Calculations on tetragonal NiPt [I4_1/amd] with r2SCAN yield a permittivity at 633 nm (ε1) of -18 and a permittivity at 633 nm (ε2) of 25.
Calculations on monoclinic Ag6Au5Ga [C2/m] with r2SCAN yield a unscreened plasma energy of free electrons of 7.13 eV, a least unscreened plasma energy over polarisations of 6.78 eV, a plasmonic quality −ε1/ε2 at 633 nm of 3.5, a sunlight absorbed by an opaque piece of 18 %, a daylight through a 10 nm film of 52 % and a width of hyperbolic range of 0.00 eV.
With r²SCAN+rVV10, we obtain for orthorhombic C6H5BrN2O2 [Pna2_1] an electron mass (along a) of 8.0 m_e, an electron mass (along c) of 24 m_e and an electron mass (along b) of 25 m_e.
Calculations on C14 Laves phase TiCr2 with r2SCAN yield a resistivity times mean free path along worst axis of 13.8 ×10⁻¹⁶ Ω m².
Calculations on Ba2Mn3As2O2 [I4/mmm] with r2SCAN yield a field gradient Vzz (Ba) of -2.96 ×10²¹ V/m², a field gradient's asymmetry (Ba) of 0.06, a quadrupole coupling size (Ba) of 16.9 MHz, a highest NQR line (Ba) of 8.45 MHz, a field gradient Vzz (As) of 1.15 ×10²¹ V/m² and a field gradient's asymmetry (As) of 0.26.
With r2SCAN, we obtain for Pd3AgGa2 [P4/mmm] (remark: metallic, and in good metals electrons carry most of the heat) a bulk over shear modulus of 3.48, a longitudinal sound speed of 4.40 km/s, a transverse sound speed of 2.01 km/s, a mean sound speed of 2.26 km/s, a Debye temperature of 273 K and a minimum lattice thermal conductivity of 0.77 W/(m K).
With r2SCAN, we obtain for Y12Co6Sb [Im-3] a mean Bader basin volume (Y) of 20.1 Å³, a mean Bader basin volume (Co) of 26.3 Å³ and a mean Bader basin volume (Sb) of 47.2 Å³.
With r2SCAN, we obtain for LaPtO3 [C2/m] an electrons per atom (filled shells, O 2p) of 4.8 and a band centre from the valence band top (filled shells, O 2p) of -3.93 eV.